First-principles data

compound  symmetry  functional  net magnetic moment [μB/atom]
AlWV₁₄  Cmmm  r2SCAN meta-GGA  0.00